r²SCAN+rVV10 gives bis(ethylcyclopentadienyl)ruthenium adsorbed on a full inhibitor layer of butylsilane (bound by SiH3(nBu) → SiC4H10* + H2; 6.3 per nm²), less one molecule per cell, on bare Ru(0001) surface (in-plane cell area 1.57 nm²) (remark: not checked against measurements; the reference layer relaxed to a lower form) an adsorption energy of the intact molecule, negative when bound of -0.64 eV.
r²SCAN+rVV10 gives the reaction O-H* + Ru(tmm)(CO)3 → O-Ru(CO)3(tmm·H)* (Ru(tmm)(CO)3 = tricarbonyl(trimethylenemethane)ruthenium) at a full inhibitor layer of (dimethylamino)dimethyl(octyl)silane (bound by SiMe2(nOct)(NMe2) + H* → SiC10H23* + C2H7N; 2.8 per nm²), less one molecule per cell, on amorphous SiO2 with 4.1 OH per nm² (1.45 nm² cell) (remark: not checked against measurements; one patch of a glass that a learned potential made; the reference layer relaxed to a lower form; the slab has a lower form) an apparent barrier (transition state vs. separated reactants) of 0.98 eV, an activation barrier relative to the adsorbed state of 1.69 eV, a ΔE_TS, inhibited minus uninhibited surface, each at its best site of 0.81 eV and a ΔE_rxn (separated reactants → adsorbed products) of -0.39 eV.
r²SCAN+rVV10 gives MoO2Cl2 adsorbed on a full inhibitor layer of ethanol (bound by EtOH → C2H5O* + ½ H2; 6.7 per nm²), less one molecule per cell, on bare W(110) surface (in-plane cell area 1.48 nm²) (remark: it binds more strongly between the inhibitors; the adsorbed precursor is ionized, so this holds only at about one per cell; the reference layer relaxed to a lower form) a shortest distance from the molecule's O to an inhibitor's H of 2.46 angstrom, a height of the precursor Mo atom above the topmost heavy atom of the undisturbed layer of 2.1 angstrom and a net molecular charge in the adsorbed state (Bader partitioning) of -0.57 e.
rev-vdW-DF2//r²SCAN+rVV10 predicts that the reaction Hf(NMe2)4 → HfC8H24N4(H)* (in which the surface's O-H bond parts, with what it took from the surface in brackets; Hf(NMe2)4 = tetrakis(dimethylamido)hafnium) at a full inhibitor layer of isopropanol (bound by iPrOH + OH* → C3H7O* + H2O; 5.0 per nm²) on OH-terminated amorphous HfO₂ (6.7 OH nm⁻²) (in-plane cell area 1.19 nm²) (remark: not checked against measurements; one patch of a glass that a learned potential made) has an apparent barrier (transition state vs. separated reactants) of 1.56 eV and an activation barrier relative to the adsorbed state of 2.19 eV.
transition-state theory on rev-vdW-DF2//r²SCAN+rVV10 predicts that the reaction SiMe2(C2H4CF3)(NMe2) → C7H15F3NSi* + H* (by C-H scission, on the surface's metal atoms; SiMe2(C2H4CF3)(NMe2) = (dimethylamino)dimethyl(3,3,3-trifluoropropyl)silane) on bare TiN(100) (1.16 nm² cell, gas at 10 Pa) (remark: this method missed its lab check on sticking probabilities) has an Arrhenius activation energy of the reaction from the adsorbed state at 250 °C of 1.37 eV, a log10[k(250 °C)/s⁻¹] for the adsorbed precursor state reacting of -1.0, a log k_b (base 10, backward reaction, s⁻¹) at 250 °C of 2.6 and a decadic logarithm of the reaction probability per incident molecule at 250 °C of -11.5.
transition-state theory on r²SCAN+rVV10 predicts that the reaction [C8H17O3P]H* + MoCl5 → [C8H17O3P]MoCl4* + HCl at a full inhibitor layer of octylphosphonic acid (bound by OctPO3H2 → PC8H18O3* + ½ H2; 5.9 per nm²) on bare Mo(110) surface (1.54 nm² surface unit cell, gas-phase pressure of 10 Pa) (remark: not checked against measurements; from a constrained structure, not a true saddle; with estimated vibrations) has a decadic logarithm of the reaction probability per incident molecule at 400 °C of -54.6.
r²SCAN+rVV10 gives the reaction [C4H9S]* + CoCp(CO)2 → [C4H9S]Co(C5H5)(CO)* + CO (CoCp(CO)2 = dicarbonyl(cyclopentadienyl)cobalt) at a full inhibitor layer of butanethiol (bound by BuSH → C4H9S* + ½ H2; 6.1 per nm²), less one molecule per cell, on bare Cu(111) surface (in-plane cell area 1.48 nm²) a Bader charge of the reacting S atom at the transition state of -0.41 e, a Bader charge of the reacting Co atom at the transition state of 0.69 e and a Bader charge of the reacting C atom at the transition state of 0.80 e.
transition-state theory on r²SCAN+rVV10 predicts that the reaction Ge-H* + MoOCl4 → Ge-Cl* + MoHOCl3 on dimerized (100) face of Si₀.₅Ge₀.₅ (2×1 reconstruction, every dimer atom singly H-terminated) (1.22 nm² surface unit cell, gas-phase pressure of 10 Pa) (remark: this method missed its lab check on sticking probabilities; an electron probably moves on adsorption; one random arrangement of the alloy; with estimated vibrations) has a log10 of net reaction events per site per second at 150 °C, disregarding competing reactions of -1.2, a log10 of net reaction events per site per second at 250 °C, disregarding competing reactions of -1.1, a log10 of net reaction events per site per second at 350 °C, disregarding competing reactions of -1.0 and a log10 of net reaction events per site per second at 450 °C, disregarding competing reactions of -0.9.
transition-state theory on optB88-vdW//r²SCAN+rVV10 predicts that the reaction EtOH → OEt* + H* (by O-H scission, with the H going to the surface's N; EtOH = ethanol) on distorted bare cubic TaN(100) surface (1.54 nm² surface unit cell, gas-phase pressure of 10 Pa) (remark: r2SCAN+rVV10 missed its lab check on sticking probabilities; a structure isn't fully relaxed; its electronic state is in doubt; the ideal slab's distortion is peculiar to this cell; the product can fall back, so it assumes a further step that takes 1 s) has a log10 of net reaction events per site per second at 150 °C, disregarding competing reactions of 4.6, a log10 of net reaction events per site per second at 250 °C, disregarding competing reactions of 3.5, a log10 of net reaction events per site per second at 350 °C, disregarding competing reactions of 0.9 and a log10 of net reaction events per site per second at 450 °C, disregarding competing reactions of -1.0.
transition-state theory on HSE06-D3(BJ)//r²SCAN+rVV10 gives the reaction WF5* + H2 → WHF4* + HF on Cu2O(100) with 5.6 bridging OH per nm² (a model of copper's native oxide), carrying the product of O-H* + WF6 → O-WF5* + HF (1.43 nm² cell, gas at 10 Pa) (remark: not checked against measurements; the path was followed in a higher electronic state) a log10 of net reaction events per site per second at 150 °C, disregarding competing reactions of -16.2, a log10 of net reaction events per site per second at 250 °C, disregarding competing reactions of -12.7, a log10 of net reaction events per site per second at 350 °C, disregarding competing reactions of -10.3 and a log10 of net reaction events per site per second at 450 °C, disregarding competing reactions of -8.6.
r²SCAN+rVV10 predicts that the reaction HfCl4 → HfCl3* + Cl* at a full inhibitor layer of aniline (bound by aniline → C6H6N* + H*; 2.7 per nm²) on clean amorphous Al₂O₃ (in-plane cell area 1.11 nm²) (remark: one patch of a glass that a learned potential made) has a Bader charge of the reacting Al atom at the transition state of 2.58 e, a Bader charge of the reacting O atom at the transition state of -1.71 e, a Bader charge of the reacting Hf atom at the transition state of 2.56 e and a Bader charge of the reacting Cl atom at the transition state of -0.79 e.
RPBE//r²SCAN+rVV10 predicts that the reaction Ru(CO)3(tmm·H)* + H2 → RuH(CO)3* + tmm·H2 on disordered RuO2 layer on Ru(0001), with 3.8 OH per nm² (a model of ruthenium's native oxide), carrying the product of O-H* + Ru(tmm)(CO)3 → O-Ru(CO)3(tmm·H)* (in-plane cell area 1.57 nm²) (remark: not checked against measurements; its electronic state is in doubt; one patch of a glass that a learned potential made) has a ΔE_rxn (separated reactants → adsorbed products) of -0.53 eV, an overall reaction energy, separated reactants to separated products of -0.31 eV, a reaction energy between isolated reactants and isolated products, surface annealed of -0.74 eV and a gaseous product desorption energy of 0.21 eV.